First-principles data

* tetragonal LaPt2ZnSi(100) surface (P4/nmm, #129), 4.2 Å thick: DFT-r2SCAN surface energy 1.14 J/m2
* tetragonal Co3Ag2Cu2(100) surface (I4mm, #107), 4.0 Å thick: EAM (force field) surface energy 1.65 J/m2
* monoclinic Li2PtO3(010) surface (C2/m, #12), 9.0 Å thick: DFT-r2SCAN surface energy 3.06 J/m2
* Sc4FeCo3 (I4/mmm), (100) surface, 4.3 Å film: PET-OMat-S (machine-learned potential) surface energy 1.33 J/m2